Q: What does r²SCAN+SOC give for GaSc2Si2 (space group P4/mbm)?
A: The mean density of states in a window of roughly ±0.2 eV centred on E_F is 0.314 states/eV per atom.